First-principles data

r2SCAN with half a core hole gives an O atom (neighbours Zn at 1.86 Å (which has 4 O), In at 2.06 Å (6 O), In at 2.09 Å (6 O)) in amorphous InGaZnO4 (cooled at 3 K/ps) (defect-free, quenched sample 1, 1 eV broadening, energy scale calibrated to ZnO's measured peak) (remark: such values missed their lab check; a learned potential made the glass) an onset of the O K-edge absorption (where the cross-section reaches 0.25 Mb) of 531.55 eV, a centroid of the O K-edge absorption (over 528 to 548 eV) of 538.88 eV, a peak energy of the O K-edge absorption (1st of 4 peaks) of 533.6 eV, a peak energy of the O K-edge absorption (2nd of 4 peaks) of 539.5 eV, a peak energy of the O K-edge absorption (3rd of 4 peaks) of 542.3 eV and a peak energy of the O K-edge absorption (4th of 4 peaks) of 544.6 eV.